First-principles data

elementary step CH3CCH* + * → CH3CC* + H* on Mo3Si(110) with Si termination by harmonic transition-state theory on optB88-vdW//rev-vdW-DF2 (remark: the same calculation in rev-vdW-DF2 missed its lab check on barriers) => decadic logarithm of the forward rate coefficient in s⁻¹ at 200 °C 2.9, decadic logarithm of the forward rate coefficient in s⁻¹ at 300 °C 4.7, decadic logarithm of the forward rate coefficient in s⁻¹ at 400 °C 6.0, 300 °C reverse rate constant per site at unit coverages, log10(k/s⁻¹) 9.9, log10 γ at 300 °C, γ = reaction probability per gas-surface collision 0.0
Nb2C (P-3m1), r²SCAN geometry by r2SCAN meta-GGA (remark: the lattice has imaginary phonons at 295 K in one or more functionals) => G/A (ballistic) across (0001) 0.318 ×10¹⁵ S/m², G/A (ballistic) across (10-10) 0.291 ×10¹⁵ S/m², G/A (ballistic) across (11-20) 0.288 ×10¹⁵ S/m², G/A (ballistic) across (10-11) 0.305 ×10¹⁵ S/m²
reaction MoCl4(g) + 4/3 SiH3CH3(g) → Mo(s) + 4/3 SiCl3CH3(g) + 2 H2(g) by r2SCAN+rVV10//rev-vdW-DF2 (remark: this method missed its lab check, putting depositions too far uphill) => electronic contribution to the reaction energy -2.83 eV, ΔG_rxn (200 °C, each gas at 1 bar) -3.13 eV, ΔG_rxn (300 °C, each gas at 1 bar) -3.18 eV, ΔG_rxn (400 °C, each gas at 1 bar) -3.24 eV
thermal ALD of rhodium on Rh(111) with Rh(N,N'-dimethylacetamidinate)(CO)2 followed by O3, doses: 10 Pa for 2 s then 100 Pa for 10 s, with 5 s purges, Me-amd: N,N'-dimethylacetamidinate by a mean-field microkinetic model on RPBE//rev-vdW-DF2 (worse than guessing on published processes) (remark: this model missed its lab check; the model has no sink for the precursor's carbon, so any that stays limits growth; no sign that the precursor is stable; the window has gaps; near this end, growth that counts as self-limited may still rise with the dose) => maximum ALD window temperature in a 50–400 °C scan 175 °C